Simulation summary

* stannite copper zinc germanium selenide (I-42m), Re-for-Cu substitution, 1 of 8 replaced: DFT-PBEsol (remark: doubtful: the moment doesn't fit the electron count, so bands are partly filled on this k-mesh) net magnetic moment of the simulation cell (spin only) 0.719 μB, maximum local spin moment 0.296 μB
* Ag5Se (P-62m), P-for-Se substitution, 1 of 6 replaced: DFT-r2SCAN density of states within about 0.4 eV of the Fermi energy 0.198 states/eV per atom
* Sn2AlPt9 (P4/mmm), Zn-for-Pt substitution (site 3 of 4), 1 of 36 replaced: DFT-HSE06 substitutional energy -0.18 eV
* InAl6P7 (I-4m2), neutral In interstitial, 28-atom cell, from the pure elements: AM05 (remark: doubtful: it includes the strain energy of another functional's geometry) E_form 3.69 eV